formula  symmetry  method  remark  ballistic conductance per cross-sectional area of the bulk crystal for [100] transport at 300 K [×10¹⁵ S/m²]
AuAl2  Fm-3m  RPBE on rescaled r²SCAN geometries  not checked against measurements  0.727